Calculated properties

At the r2SCAN+rVV10 level, Cu3GeTe2 (P63/mmc) (using the Ni3GeTe2 cell parameters) shows an electronic density of states near the Fermi level (within about 0.4 eV) of 0.363 states/eV per atom.